N in place of O near the interface of amorphous SiO2 atop amorphous InGaZnO4 in model 2, distance from interface 1 into the amorphous InGaZnO4: 1.5 Å by HSE06 (remark: one site in one model; an unsure charge correction; this method missed its lab check) → transition level above valence band of amorphous InGaZnO4 (+3/+1) 1.07 eV